Calculated properties

4H-silicon carbide, defect pair of fluorine replacing carbon and boron replacing silicon, 4H polytype, charge +2, on the Si site with 4 C at 1.88 to 1.89 Å and the C site with 4 Si at 1.88 to 1.90 Å, atom: B with 3 C at 1.63 to 1.64 Å, part of the defect by HSE06 ΔSCF on r2SCAN geometries (remark: such values missed their lab check, which had only other elements) → B 1s core-level binding energy shift relative to substitutional B on the Si site in charge state -1 1.69 eV